Computed values

4H-SiC (space group P63mc), interstitial Mo, 4H polytype, charge +2, spin 1, about Cs symmetry, nucleus: Si with 4 C at 1.77 to 2.07 Å and 1 Mo at 2.20 Å, 2.2 Å from the atom with the most spin | r²SCAN on HSE06 geometries (remark: the ground state is unsure; the isotropic part lacks core polarization) | Fermi-contact hyperfine coupling a for silicon-29 11.2 MHz | ²⁹Si dipolar hyperfine coupling T (A∥ = a_iso + 2T) -0.82 MHz
zinc-blende SiGe (space group F-43m, #216), P_Ge-Sb_Si, an ordered alloy, charge +1, spin 1/2, about C3v symmetry, nucleus: Si with 4 Ge at 2.38 to 2.40 Å, 6.44 Å from the atom with the most spin, mean of 3 alike | r²SCAN on HSE06 geometries (remark: rough, as it's sensitive to the k-mesh; the isotropic part lacks core polarization) | Fermi-contact hyperfine coupling a for silicon-29 -16.6 MHz | ²⁹Si dipolar hyperfine coupling T (A∥ = a_iso + 2T) -1.23 MHz
β-Si3N4 (space group P63/m), Hf on Si's site next to Mg on Si's site, charge -1, spin 1/2, about Cs symmetry, nucleus: Si with 4 N at 1.73 to 1.75 Å, 3.23 Å from the atom with the most spin, mean of 2 alike | DD-PBE0 on HSE06 geometries (remark: the isotropic part lacks core polarization) | Fermi-contact hyperfine coupling a for silicon-29 3.02 MHz | ²⁹Si dipolar hyperfine coupling T (A∥ = a_iso + 2T) -0.54 MHz
diamond cubic Si (space group Fd-3m), Au on Si's site next to interstitial Fe, charge 0, spin 3/2, about Cs symmetry, nucleus: Si with 4 Si at 2.35 to 2.41 Å and 1 Fe at 2.64 Å, 2.64 Å from the atom with the most spin | HSE06 (remark: the isotropic part lacks core polarization) | Fermi-contact hyperfine coupling a for silicon-29 -4.92 MHz | ²⁹Si dipolar hyperfine coupling T (A∥ = a_iso + 2T) -1.22 MHz